DFT results

[PBE0-D3(BJ)//ωB97X-D3(BJ)] gas-phase dissociative electron attachment e⁻ + SnH(NMe2)2 → SnH(NMe2) + NMe2⁻ (remark: not checked against measurements): thermochemical threshold energy at 0 K = 0.59 eV
[HSE06] α-quartz SiO2 (space group P3_221), copper–boron defect pair (Cu(i)–B(Si)), charge +1, spin 1/2, about C1 symmetry, nucleus: O with 1 B at 1.54 Å, 1 Si at 1.66 Å and 1 Cu at 2.00 Å, 2.0 Å from the atom with the most spin: net p spin on the atom (in its PAW sphere) = 0.057 electrons
[HSE06] diamond-cubic Ge (space group Fd-3m), hydrogen–hydrogen defect pair (H(i)–H(i)), lowest-energy structure taken separately for each charge: change in formation energy at a hydrostatic volume change of -1.5% (charge 0) = 42 meV, change in formation energy at a hydrostatic volume change of +1.5% (charge 0) = -41 meV, change in formation energy at -2% biaxial strain in the (001) plane in the most favourable orientation (charge 0) = 76 meV, change in formation energy at +2% biaxial strain in the (001) plane in the most favourable orientation (charge 0) = -71 meV, change in formation energy at -1% strain under uniaxial stress along [110] in the most favourable orientation (charge 0) = 17 meV, change in formation energy at +1% strain under uniaxial stress along [110] in the most favourable orientation (charge 0) = -19 meV
[RPBE ΔSCF on r²SCAN+rVV10 geometries] pristine molybdenum (110) substrate, O atom (in CO; bonded to C, and to Mo of the surface) of reacted COS (split into CO (on Mo) and S (on Mo)), 0.89 nm⁻² coverage (remark: its lab check passed, but had no case like this; other products may be lower): core-level O 1s binding energy (from the Fermi level, calibrated to one measured line) = 530.97 eV
[PBE0-D3(BJ)//ωB97X-D3(BJ)] NH2⁻ formation from NbO(NH2) by gas-phase DEA with loss of neutral NbO (remark: not checked against measurements): thermochemical threshold energy at 0 K = 2.97 eV
[PBEsol on HSE06 geometries] Si(001)–SiO2 interface, Si dangling bond (backed by three Si, a model of the Pb1 centre) (charge -1; 0.4 Å into the Si from the interface; nearest its centre are Si at 0.0 Å, Si at 2.3 Å and Si at 2.4 Å) in a stack (remark: atoms' shifts narrowly missed their lab check; one small model of the interface): initial-state Si 2p binding-energy shift caused by the defect (one atom 4.0 Å from the defect's centre) = -0.36 eV, initial-state Si 2p binding-energy shift caused by the defect (one atom 4.1 Å from the defect's centre) = -0.35 eV
[ωB97M(2)//PBE0-D3(BJ)] gaseous HfBr4, 10 Pa in 100 Pa N2 (remark: not checked against measurements): log10 of the equilibrium fraction of formula units that are monomers (100 °C) = 0.0, log10 of the equilibrium fraction of formula units that are monomers (200 °C) = 0.0, log10 of the equilibrium fraction of formula units that are monomers (300 °C) = 0.0, log10 of the equilibrium fraction of formula units that are monomers (400 °C) = 0.0
[r²SCAN+rVV10] disordered RuO2 layer on Ru(0001), with 3.8 OH per nm² (a model of ruthenium's native oxide), reaction O-[C3H9Si]* + Ru(EtCp)2 → O-Ru(EtCp)* + [C3H9Si]EtCp (Ru(EtCp)2 = bis(ethylcyclopentadienyl)ruthenium) at a full inhibitor layer of (dimethylamino)trimethylsilane (bound by SiMe3(NMe2) + H* → SiC3H9* + C2H7N; 2.5 per nm²), 1.57 nm² cell (remark: not checked against measurements; from a constrained structure, not a true saddle; one patch of a glass that a learned potential made): transition-state energy (relative to the separated reactants) = 3.69 eV, activation barrier (from the adsorbed state) = 4.40 eV
[scalar-relativistic ωB97M-V] single gas-phase pair of neutral Ag and Sb atoms, zero of energy at infinitely separated atoms, lowest electronic state obtained (remark: not checked against measurements): interaction energy (0.8 Å apart) = 669.1 eV, interaction energy (0.9 Å apart) = 421.7 eV, interaction energy (1 Å apart) = 273.2 eV, interaction energy (1.1 Å apart) = 178.0 eV, interaction energy (1.2 Å apart) = 114.5 eV, interaction energy (1.3 Å apart) = 73.44 eV
[r²SCAN+rVV10//rev-vdW-DF2] Ir(cyclo[C(CHCH3)CHCHCHCH])(chd) adsorbed on Ir(211), chd: 1,3-cyclohexadiene (remark: the same calculation in rev-vdW-DF2 missed its lab check): formation energy (against Ir(s), CH4(g) and H2(g)) = 9.83 eV
[ωB97M-V without VV10//ωB97X-D3(BJ)] gaseous SbF2Br, name: bromodifluoroantimony: dipole moment = 3.20 D
[r2SCAN] wurtzite ZnO with Li on 4.17% of the cation sites and In on 4.17% of the cation sites, stress-free, one quasi-random Zn44Li2In2O48 cell, single domain (remark: the same calculation in r2SCAN+rVV10 missed its lab check): piezoelectric constant d33 = 13.4 pm/V, piezoelectric constant d31 = -6.5 pm/V, piezoelectric constant d15 = -13.6 pm/V, piezoelectric constant d33,f of a clamped film (along c) = 6.62 pm/V
[ωB97X-D3(BJ)] gaseous AsOCl2⁺, singlet, cation of: dichlorooxoarsenic: As-O distance = 1.576 Å, As-Cl distance (center to ligand) = 2.036 Å, Cl-As-Cl angle = 111 degrees, Cl-As-O angle = 125 degrees
[DD-r²SCAN] beta-Si3N4, hydrogen–phosphorus defect pair (H(i)–P(Si)), total magnetic moment 0 μB for q = 0 and 1 μB for q = -1 (remark: it has rearranged away from the named sites; one charge is never the lowest (negative U); the carrier changes its orbital on the way; such barriers missed their lab check, and real ones can be far lower): Marcus capture barrier (electron capture at charge 0) = 0.00 eV, Marcus capture barrier (hole capture at charge -1) = 1.11 eV
[transition-state theory on ωB97M-V//r²SCAN+rVV10] amorphous Al2O3 with 7.2 OH/nm², reaction C11H19O2* + H* → Hthd at a full inhibitor layer of 2,2,6,6-tetramethyl-3,5-heptanedione (enol) (bound by Hthd + OH* → C11H19O2* + H2O; 1.8 per nm²), simulation cell cross-section 1.11 nm² (remark: r2SCAN+rVV10 missed its lab check on layers' densities and losses; crowded by its periodic images; one patch of a glass that a learned potential made; the slab has a lower form): log10 of the net rate per site in s⁻¹, ignoring competing reactions (150 °C) = -16.2, log10 of the net rate per site in s⁻¹, ignoring competing reactions (250 °C) = -9.5, log10 of the net rate per site in s⁻¹, ignoring competing reactions (350 °C) = -5.0, log10 of the net rate per site in s⁻¹, ignoring competing reactions (450 °C) = -1.8
[r²SCAN-D4//ωB97X-D3(BJ)] gaseous Ir(N2)⁻, singlet, anion of: (dinitrogen)iridium (remark: a ground state's spin is unsure): electronic energy of the triplet relative to the singlet = 0.23 eV
[r²SCAN ΔSCF on r²SCAN+rVV10 geometries] pristine ruthenium (0001) substrate, F atom (in F4W; bonded to W; one of 2 alike) of the adsorbed product of the step WF5* → WF4* + F* (earlier: WF6 dissociates at its bond to F), 0.99 nm⁻² coverage (remark: its lab check passed, but had no case like this; the product may have lower forms): core-level F 1s binding energy (from the Fermi level, calibrated to one measured line) = 684.65 eV
[ωB97X-D3(BJ)] reactant complex of the gas-phase reaction HfCpCl3 + Si(NH2)(OSiH3)3 → Hf(NH2)Cl3 + Si(OSiH3)3(cyclo[CHCHCHCHCH]), singlet; second reactant: a molecular model of an amino group on oxide; surface modeled: silicon oxynitride: entropy at 298 K and 1 bar relative to the separated reactants = -241.6 J/(mol K), total Hirshfeld charge on the first reactant's atoms = -0.11 e
[ωB97X-D3(BJ)] gaseous TiCl4(SMe2)⁺, doublet, in loosely held pieces, cation of: tetrachloro(dimethyl sulfide)titanium: zero-point energy = 2.246 eV
[harmonic transition-state theory on RPBE//rev-vdW-DF2] TiF2* + H* → TiF* + HF* on Ti5Si3(0001) (Si/Ti termination) (remark: its magnetic state may differ from rev-vdW-DF2's; the program warned about an electronic state): log10 of the forward rate constant in s⁻¹ (200 °C, per site at unit coverages) = -17.3, log10 of the forward rate constant in s⁻¹ (300 °C, per site at unit coverages) = -11.8, log10 of the forward rate constant in s⁻¹ (400 °C, per site at unit coverages) = -8.0, log10 of the backward rate constant in s⁻¹ (300 °C, per site at unit coverages) = 12.5
[r²SCAN-D4/SMD//B3LYP-D4] H3PO4-mediated Si–O bond hydrolysis in Si(OSiH3)(OH)F–OSiH3 (SiO2 cluster model) in water, with 3 extra explicit water molecules and 1 M etchant, via an associative route (remark: this method missed its lab check; in ωB97M-V/SMD it lies below a neighboring minimum, so is no barrier from that side): Gibbs energy of the third transition state relative to the separated reactants (H transfer, 25 °C) = 41.5 kJ/mol, Gibbs energy of the fourth transition state relative to the separated reactants (Si-O breaks, 25 °C) = 48.8 kJ/mol
[ωB97M-V/SMD//B3LYP-D4 with no outer waters] aqueous conversion of [Bi(C6H4O2)(H2O)3]⁺ (roughly square pyramidal, singlet, ligand bound by 2 phenolic O) to [Bi(C6H4O2)(H2O)5]⁺ (pentagonal bipyramidal, singlet, ligand bound by 2 phenolic O), balanced by liquid water; ligand, in any protonation state: catecholate (remark: not checked against measurements): standard Gibbs energy change at 25 °C = 6.2 kJ/mol
[transition-state theory on rev-vdW-DF2//r²SCAN+rVV10] bare (001) face of TiSi2 in the C54 structure (Strukturbericht notation), HfCl4 adsorbed on a full inhibitor layer of aniline (bound by aniline → C6H6N* + H*; 4.5 per nm²), less one molecule per cell,, lateral cell area 1.57 nm², under 10 Pa of gas (remark: not checked against measurements; the slab has a lower form; with estimated vibrations): log10 of the equilibrium fractional coverage by the intact molecule, ignoring reactions (250 °C) = -9.2
[r2SCAN] amorphous InGaZnO4 cooled from the melt at 270 K/ps, Zn atom (neighbours O at 1.96, 2.00 and 2.06 Å; H at 1.59 Å; nearest metal In at 3.05 Å; 1.59 Å from the defect) at an O vacancy holding two H (charge 0; as two H on metals; the missing O was bonded to 2 In and 2 Zn; nearest metals Zn at 1.8 Å, Zn at 2.0 Å, In at 2.2 Å, Ga at 3.4 Å and Ga at 3.5 Å) (remark: not checked against measurements; a learned potential made the glass; includes a lasting rearrangement of the glass; with the core hole its sign may differ): initial-state Zn 1s binding-energy shift (relative to its element's mean in the defect-free film) = 0.43 eV, initial-state Zn 1s binding-energy shift (relative to the same atom without the defect) = 0.42 eV
[ωB97X-D3(BJ)] transition structure for formation of MoO(CH3)Cl3 and Al(CH3)2Cl via gas-phase ligand exchange of MoOCl4 with Al(CH3)3, step 1 of 2 on the singlet surface: Al-Cl distance (bond that the reaction forms) = 2.31 Å, Al-Cl Mayer bond order (bond that the reaction forms) = 0.49
[PBE0-D3(BJ)/SMD//B3LYP-D4] OH⁻-induced rupture of the Si–O linkage of Si(OCH3)2(CH2CH2CH3)-OCH3 in aqueous medium, with 3 extra explicit water molecules and 1 M etchant, via an associative route (remark: this method missed its lab check): Gibbs energy of the reactant complex relative to the separated reactants (25 °C) = 36.6 kJ/mol, Gibbs energy of the first transition state relative to the separated reactants (Si-O forms, 25 °C) = 86.7 kJ/mol, Gibbs energy of the intermediate relative to the separated reactants (adduct, 25 °C) = 42.4 kJ/mol, Gibbs energy of the second transition state relative to the separated reactants (Si-O breaks and H transfer, 25 °C) = 63.3 kJ/mol, Gibbs energy of the product complex relative to the separated reactants (25 °C) = -3.5 kJ/mol
[r²SCAN+rVV10] Al(NMe2)3 adsorbed on bare anatase TiO2(101), not dissociated, surface concentration 0.86E14 cm-2 (remark: the gap nearly closes, so it's sensitive to the cell and method; at best metastable, as a reacted form is lower in r2SCAN+rVV10): shortest bond from adsorbate N to surface Ti = 2.12 Å, shortest bond from adsorbate Al to surface O = 1.93 Å, largest change in Al-N bond length on adsorption = 0.273 Å, largest change in C-N bond length on adsorption = 0.028 Å
[HSE06] monoclinic ordered In0.125Al0.875N (space group Cm), substitutional chromium impurity at the indium site, ordered phase of the alloy (remark: less sure for a partly filled d or f shell; the host's gap may be too narrow; this method missed its lab check): transition level above valence band (+1/0) = 2.52 eV, transition level below conduction band (+1/0) = 2.03 eV, transition level above valence band (0/-1) = 3.55 eV, transition level below conduction band (0/-1) = 1.00 eV
[r²SCAN ΔSCF on r²SCAN+rVV10 geometries] RuAl(110) (clean surface), Cl atom (bonded to W, and to Al and Ru of the surface) of intact adsorbed WOCl4, 1.00 nm⁻² coverage (remark: its lab check passed, but had no case like this; at best metastable, as a reacted form is lower): core-level Cl 2p3/2 binding energy (from the Fermi level, calibrated to one measured line) = 198.51 eV
[ωB97X-D3(BJ)] gas-phase oxidative addition of H2O to NiCl2 to form NiH(OH)Cl2: Hirshfeld charge on the Ni in the first reactant = 0.41 e, O-H distance (reacting bond in the second reactant) = 0.96 Å, O-H Mayer bond order (reacting bond in the second reactant) = 1.00, Hirshfeld charge on the O in the second reactant = -0.33 e
[ωB97M-V/SMD//B3LYP-D4] water-induced Si–Cl scission in SiCl2(OH)-Cl under aqueous conditions, neat H₂O, associative path, 3 added explicit H₂O (remark: this method missed its lab check; in ωB97M-V/SMD it lies below a neighboring minimum, so is no barrier from that side): Gibbs energy of the second transition state relative to the separated reactants (H transfer, 25 °C) = 15.3 kJ/mol
[ωB97X-D3(BJ)] gaseous WClBr2⁻, quintet, anion of: dibromochlorotungsten: Hirshfeld charge on the W atom = 0.09 e, Hirshfeld charge on the Cl atom = -0.34 e, Hirshfeld charge on each Br atom = -0.38 e, Hirshfeld spin population on the W atom = 3.51, Hirshfeld spin population on the Cl atom = 0.13, Hirshfeld spin population on each Br atom = 0.18